Calculated properties

compound	system	functional	remark	C_Q (e²qQ/h) of ¹¹⁵In [MHz]	asymmetry parameter η of the electric field gradient tensor
amorphous indium gallium zinc oxide with an atomic ratio of In:Ga:Zn = 10:1:1	In atom (neighbours O at 2.06, 2.08, 2.12 and 2.25 Å; H at 1.81 Å; nearest metal In at 3.14 Å; 1.81 Å from the defect) at an O vacancy holding one H (charge -1; as H on metal; the missing O was bonded to 4 In; nearest metals In at 2.2 Å, In at 2.2 Å, In at 2.2 Å, In at 2.3 Å and In at 3.6 Å)	LAK on r²SCAN geometries	such values missed their lab check, which had only other elements; a learned potential made the glass; it may ionize in a larger cell; metals trap two of the electrons, and in HSE06 such forms are almost never as stable as charge +1; the sign means little, as η is near 1	-116	0.95